Calculated properties

| Formula | Symmetry | Case | Method | Remark | Result |
|---|---|---|---|---|---|
| (11-20) trigonal Si2CGe surface | P3m1 | 5.2 Å slab | PBE | - | surface energy per unit area 0.55 J/m² |
| (100) orthorhombic VCoSi surface | Pnma | 6.0 Å slab | PET-MAD-S 1.6 (machine-learned potential) | - | surface energy per unit area 3.40 J/m² |
| trigonal HfSSe | P3m1 | sheet, 2-layer stack | PBE+D3(BJ) | - | nearest-neighbor distance averaged over all atoms 2.582 Å; out-of-plane distance between the outermost atoms 8.988 Å; mean interlayer spacing ⟨d⟩ 5.954 Å |
| (010) orthorhombic HFeSe2 surface | Pnnm | 5.9 Å slab | PBE | doubtful | maximum atom-resolved spin moment 2.255 μ_B |
| rhombohedral InTe | R3m | sheet, 2-layer stack | r²SCAN | - | effective mass of electrons 0.33 mₑ |
| Fe4Co | I4/mmm | - | MACE-MPA-0 (machine-learned potential) | - | volume per atom 11.8 A^3/atom |
| trigonal Te | P3121 | (0001) surface, 9.9 Å film | PET-OMat-S (machine-learned potential) | - | surface energy per unit area 0.32 J/m² |
| tetragonal In2GaAlP4 | P-42m | neutral oxygen in an interstitial position (O_i), supercell size: 32 atoms, reference: pure elements | MACE-MPA-0 (machine-learned potential) | - | E_form -2.24 eV |
| rhombohedral Ag4Bi4Se7S | R3m | - | PBEsol | - | formation energy referenced to the R-3m phases of AgBiSe2 and AgBiS2 2.558 meV atom⁻¹ |
| monoclinic RuCo2 | C2/m | - | SevenNet-l3i5 (machine-learned potential) | - | E_form 0.07 eV per atom |
| (010) orthorhombic LiNO2 surface | Imm2 | 12.9 Å slab | SevenNet-l3i5 (machine-learned potential) | - | surface energy per unit area 0.21 J/m² |
| triclinic MnAlO3 | P-1 | fluorine at the oxygen position (F_O) (site 2 of 3), 1 out of 18 | r²SCAN+rVV10 | - | total spin magnetic moment of the cell 1 μ_B; maximum atom-resolved spin moment 3.947 μ_B |
| (100) orthorhombic Pt2GeSi surface | Pmn2_1 | 5.4 Å slab | PBEsol | - | surface energy per unit area 1.53 J/m² |
| (010) monoclinic Ni2GeSi surface | P2_1/m | 5.1 Å slab | PBEsol | - | work function 4.66 eV |
| rhombohedral GeSb2S2Te2 | R3m | - | rVV10 | - | lattice parameter along the a axis 4.146 Å; cell length c 39.40 Å; ρ_calc 5.397 g/cm^3; nearest-neighbor distance averaged over all atoms 2.853 Å; mean interlayer spacing ⟨d⟩ 13.13 Å |
| (11-20) trigonal AgCrTe2 surface | P-3m1 | 6.3 Å slab | PBEsol | - | nearest-neighbor distance averaged over all atoms 2.681 Å; extent of the slab's atomic coordinates along the surface normal 4.306 Å; shortest nearest-neighbor distance 2.619 Å |